First-principles data

Formula & Case & Method & Remark & d$_{min}$(F-Si) at the F solute [Å] & q$_{Bader}$ of the F solute [e] & Voronoi volume of the F solute [Å3] \\
\hline
interstitial F at the Σ3 (111)[1-10] symmetric tilt grain boundary in diamond-cubic Si & most stable site, charge +1, one solute atom per 1.16 nm² & DFT-r2SCAN & no finite-size charge correction & 1.75 & -0.98 & 20.5 \\